According to r2SCAN+rVV10 with HSE06 band edges, the hydrogen interstitial (H<sub>i</sub>) in wurtzite cadmium telluride (growth conditions giving the lowest defect formation energy) has a formation energy (charge +1, Fermi level at VBM) of 1.11 eV and a formation energy (charge -1, Fermi level at VBM) of 3.26 eV. At the r2SCAN+rVV10 with HSE06 band edges level, phosphorus replacing sulfur (P<sub>S</sub>) in hafnium disulfide (P6<sub>3</sub>/mmc) (growth conditions giving the lowest defect formation energy) shows a formation energy (charge +3, Fermi level at VBM) of -0.15 eV, a formation energy (charge +2, Fermi level at VBM) of 0.71 eV, a formation energy (charge 0, Fermi level at VBM) of 2.05 eV and a formation energy (charge -1, Fermi level at VBM) of 2.80 eV.